| crystal | space group | functional | remark | energy relative to the Cmce phase [meV per atom] |
|---|---|---|---|---|
| Br | #71 | rVV10 | doubtful | 112.0 |